Calculated properties

According to DD-r2SCANH, substitutional S on the O site (S_O) (site 1 of 4) in La₃GaO₆ (Cmc2₁) (sublattice concentration 1/24) has a calculated widest gap near the Fermi level of 6.133 eV and a calculated gap between filled and empty levels of 6.133 eV.